Crystal; Case; Theory; Remark; Share of the assigned vibration in the band [%]
(101)-oriented alpha-cristobalite SiO₂ with 4.9 Q3 Si-OH surface sites per nm²; "band of the wag of CH2 bonded to C and Mo (mixed with the rock of CH3 bonded to C; one mode per cell) at the reacting site after the step O-MoCl4* + AlEt3 → O-MoEtCl3* + AlEt2Cl (earlier: MoCl5 binds at O-H and loses Cl as HCl), cell area 1.6 nm²"; r2SCAN+rVV10; the product may have lower forms; 55
Si(001)-(2×1) surface terminated with hydrogen except at the reaction site; "band of the twist of GeH2 bonded to Ge and Si (mixed with the wag of GeH2 bonded to Ge and Si; one mode per cell) at the reacting site after the step Ge2H6(g) → Ge2H5* + H* (at the two atoms of one dimer (bare Si and bare Si)), cell area 2.4 nm²"; r2SCAN+rVV10; the product may have lower forms; 57
β-Si₃N₄(0001) with 6.0 NH₂/nm² and 6.0 NH/nm²; "band of the wag of NH2 bonded to Hf (mixed with the torsion of NH2 bonded to Hf; 3 modes per cell) at the reacting site after the step N-HfCl(NH2)2* + NH3 → N-Hf(NH2)3* + HCl (earlier: HfCl4 binds at N-H and loses Cl as HCl, then NH3 replaces the grafted group's Cl with NH2, releasing HCl (twice)), cell area 1.5 nm²"; r2SCAN+rVV10; "the product may have lower forms; less sure, as it couples to atoms that were held"; 41
hydroxylated α-Al₂O₃(0001) with a bridging OH density of 15.3 nm⁻²; "band of the Al-O stretch of OH bonded to two Al (mixed with the bend of OH bonded to two Al; 3 modes per cell) at the reacting site after the step O-H* + MoCl5 → O-MoCl4* + HCl, cell area 1.4 nm²"; r2SCAN+rVV10; "the product may have lower forms; less sure, as it couples to atoms that were held"; 57